Q: What does HISS give for V_O–N complex near the a-ZrO2/a-SiO2 interface (0.3 Å deep in a-ZrO2, measured from interface 1) (remark: one site in one model; a lower structure may be missing; not checked against measurements)?
A: The binding energy (positive if bound) relative to a free N atom (Fermi level at mid-gap of amorphous ZrO2) is 3.66 eV.

Q: What does HISS give for V_O–N complex near the a-Al2O3/a-InGaZnO4 interface (2.5 Å deep in a-InGaZnO4, measured from interface 2) (remark: one site in one model; a nearby site is lower; a lower state of another sort isn't counted; a lower structure may be missing; the defect moves or rebonds away from this site; an unsure charge correction; not checked against measurements)?
A: The binding energy (positive if bound) relative to a free N atom (Fermi level at the VBM of amorphous InGaZnO4) is 10.98 eV and the binding energy (positive if bound) relative to a free N atom (Fermi level at mid-gap of amorphous InGaZnO4) is 5.80 eV.

Q: What does hybrid DFT (HSE06) give for V_O–N complex near the a-ZrO2/a-Al2O3 interface (0.1 Å deep in a-Al2O3, measured from interface 1) (remark: one site in one model; the defect moves or rebonds away from this site; not checked against measurements)?
A: The binding energy (positive if bound) relative to a free N atom (charge +1 before and after) is 3.89 eV.

Q: What does HISS give for a regular Si-Si bond with added N near the interface of SiO2 on Si(001) (model 3) (1.6 Å into the Si from interface 1) (remark: one site in one model; the defect moves or rebonds away from this site; not checked against measurements)?
A: The binding energy (positive if bound) relative to a free N atom (charge +1 before and after) is 8.04 eV, the binding energy (positive if bound) relative to a free N atom (Fermi level at the VBM of Si) is 7.16 eV and the binding energy (positive if bound) relative to a free N atom (Fermi level at mid-gap of Si) is 6.46 eV.

Q: What does HISS give for an O vacancy with added N near the interface of orthorhombic Hf0.5Zr0.5O2(100) on amorphous SiO2 (0.7 Å into the orthorhombic Hf0.5Zr0.5O2 from interface 1) (remark: one site in one model; a lower state of another sort isn't counted; the defect moves or rebonds away from this site; includes a wider rearrangement of the stack; its depth differs with its charge; not checked against measurements)?
A: The binding energy (positive if bound) relative to a free N atom (Fermi level at the VBM of orthorhombic Hf0.5Zr0.5O2) is 9.70 eV.

Task: estimate the hybrid DFT (HSE06) result for V_O–N complex near the a-HfO2/a-SiO2 interface (1.2 Å deep in a-HfO2, measured from interface 1) (remark: one site in one model; includes a wider rearrangement of the stack; not checked against measurements).
Answer: binding energy (positive if bound) relative to a free N atom (charge +1 before and after) 4.26 eV

Task: estimate the DFT (r2SCAN) result for an O vacancy with added N near the interface of SiO2 on the polar faces of Al0.25Ga0.75N (1.0 Å into amorphous SiO2 from interface 1 (metal-polar Al0.25Ga0.75N(0001)/SiO2)) (remark: one site in one model; not checked against measurements).
Answer: binding energy (positive if bound) relative to a free N atom (charge +1 before and after) 4.84 eV, binding energy (positive if bound) relative to a free N atom (charge 0 before and after) 5.31 eV and binding energy (positive if bound) relative to a free N atom (Fermi level at the CBM of Al0.25Ga0.75N) 6.08 eV

Task: estimate the hybrid DFT (HSE06) result for an O vacancy with added N near the interface of amorphous HfO2 on amorphous Al2O3 (0.1 Å into the amorphous Al2O3 from interface 1) (remark: one site in one model; a nearby site is lower; a lower state of another sort isn't counted; not checked against measurements).
Answer: binding energy (positive if bound) relative to a free N atom (charge +1 before and after) 5.24 eV